DFT results

| formula | system | theory | remark | result |
|---|---|---|---|---|
| gas-phase reaction B(NEt2)3 + NH3 → B(NH2)(NEt2)2 + HNEt2 | - | transition-state theory on ωB97M-V//PBE0-D3(BJ) | not checked against measurements; the barrier from the reactants' complex may be much higher | log10 of the rate per molecule in s⁻¹ under 100 Pa of the co-reactant (200 °C) -11.4; log10 of the rate per molecule in s⁻¹ under 100 Pa of the co-reactant (300 °C) -9.0; log10 of the rate per molecule in s⁻¹ under 100 Pa of the co-reactant (400 °C) -7.2 |
| amorphous SiO2 with 4.1 OH/nm² | reaction [C2H2N3]* + HfCl4 → Cl* + [C2H2N3]HfCl3 at a full inhibitor layer of 1,2,4-triazole (bound by triazole + OH* → C2H2N3* + H2O; 3.4 per nm²), 1.45 nm² surface unit cell | r2SCAN+rVV10 | an unconfirmed saddle; one patch of a glass that a learned potential made; the slab has a lower form | reacting Hf-N distance at the transition state 2.45 Å; reacting Cl-Si distance at the transition state 2.13 Å; reacting Hf-Cl distance at the transition state 2.76 Å; reacting N-Si distance at the transition state 2.50 Å |
| gas-phase DEA reaction AlFI2 + e⁻ → AlI2 + F⁻ | - | B2GP-PLYP-D3(BJ)//ωB97X-D3(BJ) | not checked against measurements | thermochemical threshold energy at 0 K 3.03 eV |
| reaction SiCl(OH)(g) → SiCl(g) + OH(g) | - | r2SCAN-D4//ωB97X-D3(BJ) | not checked against measurements | bond dissociation energy at 0 K 5.15 eV |